formula; symmetry; theory; lattice constant a [Å]; lattice constant c [Å]; density [g/cm³]; mean distance to the nearest neighbour [Å]; mean spacing of the layers [Å]
La2SeF2Cl2; R-3m; HSE06+D3; 4.183; 31.70; 4.829; 2.681; 10.57